Computed values

Q: What does r²SCAN give for a (110)-oriented surface of CaPd₅Ge₂ (I4/mmm)?
A: The work function is 4.23 eV.

Task: estimate the r²SCAN result for Hf₂TiN₃ (P3̄m1).
Answer: shear modulus 176 GPa and Young's modulus 436 GPa